Calculated properties

Within DFT (r2SCAN), a neutral Al-on-Nb antisite (site 3 of 3) in Nb3CrAl2C2 [P3m1] (32-atom cell) is found to have an average nearest-neighbor outward relaxation at the defect site of -0.020 Å and a maximum atomic displacement in the host lattice of 0.035 Å.